Computed values

- tetragonal (P42/nmc) ZrO2 with Sr on 6.25% of the cation sites and compensating vacancies on 3.12% of the O sites, clamped to the polar phase's (001) plane at -2% biaxial strain, in its own lowest orientation, one quasi-random Zr30Sr2O62 cell: HSE06 on r2SCAN+rVV10 geometries (remark: not checked against measurements) calculated E_g (counting any defect levels) 5.65 eV
- amorphous oxide of In and Ga in the atomic ratio 1:5, Ga atom (neighbours O at 1.85, 1.89, 2.00 and 2.04 Å; H at 1.60 Å; nearest metal Ga at 2.92 Å; 1.6 Å from the defect) at an O vacancy with one H 4.1 Å away (charge +1; as H on metal; the missing O was bonded to 3 Ga; the metals nearest to the vacant site are Ga at 2.2 Å, Ga at 2.6 Å, Ga at 2.9 Å, Ga at 3.1 Å and Ga at 3.1 Å): LAK ΔSCF on r2SCAN geometries (remark: not checked against measurements; a learned potential made the glass; without the cell's charged background, about 0.2 eV higher per unit of positive charge) core-electron binding energy shift ΔCEBE of Ga 2p from the Ga mean in the defect-free film -0.27 eV